First-principles data

At the DFT (LDA) level, triclinic AgNaI6 (P-1) (ε_biax = +1.5% in the (001) plane, all other strains zero) shows a calculated band gap Eg of 0.4 eV.

At the DFT-HSE06 level, L10 CuAu (P4/mmm) (-1.5% isotropic strain within the (100) plane) shows a calculated band gap Eg of 0.0 eV.

According to r2SCAN+D3(BJ), monoclinic InTeBr (C2/m) has an electron effective mass of 0.47 m₀.

According to TM, tetragonal GaZnTi2 (P4/mmm) (+3.6% isotropic strain within the (001) plane) has a density of states within about 0.2 eV of the Fermi energy of 0.826 states/eV per atom, an average Fermi velocity of 2.457 10⁵ m/s, an E_strain of 10.24 meV/atom and a direction-averaged in-plane stress σip (positive for tension) of 3.450 GPa.

According to PBEsol+DMFT, monoclinic Hf2VSeS5 (Cm) (at 1 GPa) has a largest local d moment surviving at long times in the paramagnet of 1.111 μB, a maximum instantaneous local moment of a d shell of 1.957 μB and a mass enhancement m*/m of 2.002.

At the DFT-PBEsol level, monoclinic Cr2PdTe4 (C2/m) (remark: not the ground state) shows an E_form of -0.2 eV atom⁻¹.

At the DFT (LDA) level, monoclinic AsS2 (P2_1) (remark: doubtful: it includes the strain energy of another functional's geometry) shows an E_form of -0.2 eV atom⁻¹.

According to MEAM (force field), trigonal Al3Co2 (P-3m1) has an average volume per atom of 14 A^3/atom.

According to DFT-HSE06, rhombohedral Bi2InSe4 (R-3m) has a calculated band gap Eg of 0.0 eV.

According to DFT (LDA), tetragonal Co3ZrV2 (P4/mmm) has an average volume per atom of 12 A^3/atom.

According to DFT-PBEsol, rhombohedral SrBaPBr (R3m) has a lowest zone-center optical phonon frequency (negative if imaginary) of 67.47 cm-1.

At the DFT-r2SCAN level, Zr2NiSi (Pmmn) shows a density of states within about 0.4 eV of the Fermi energy of 0.808 states/eV per atom and a total energy with respect to the Pmma-ordered phase of -108.3 meV/atom.

At the DFT-HSE06 level, monoclinic Zn2CsI5 (C2) shows a B0 of 6 GPa.

According to PBEsol+DMFT, orthorhombic Al8Ni2Nb (Immm) (+1.5% isotropic strain within the (100) plane) has a largest local d moment surviving at long times in the paramagnet of 0.108 μB, a maximum instantaneous local moment of a d shell of 1.720 μB and a mass enhancement m*/m of 1.091.

At the PBEsol+SOC level, tetragonal AgNiSc2 (P4/mmm) shows a density of states within about 0.2 eV of the Fermi energy of 0.740 states/eV per atom.

According to revTPSS, tetragonal AlNi5Co (I4mm) has a net magnetization of 0.6 Bohr magnetons per atom.